{"compound": "amorphous InGaZnO4 of low density (5.53 g/cm³)", "system": "10 non-hydroxyl O atoms (those within 4 Å of the defect) at interstitial H (charge -1; as a hydroxyl; nearest metals Ga at 2.2 Å, Zn at 2.4 Å, In at 2.7 Å, Ga at 2.8 Å and Zn at 2.9 Å)", "method": "r2SCAN", "remark": "not checked against measurements; a learned potential made the glass; metals trap two of the electrons, and in HSE06 such forms are almost never as stable as charge +1; includes a lasting rearrangement of the glass; without the cell's charged background, about 0.2 eV higher per unit of positive charge", "mean initial-state O 1s binding-energy shift (relative to the same atoms without the defect) [eV]": -0.13}